Calculated properties

| compound | space group | system | method | total magnetization of the cell [μB] | maximum local spin moment [μB] |
|---|---|---|---|---|---|
| rhombohedral V₂Sr₃O₈ | R-3m | substitutional scandium on the strontium site (Sc_Sr) (6-fold site), 1 in 12 | optPBE-vdW | 1.004 | 0.131 |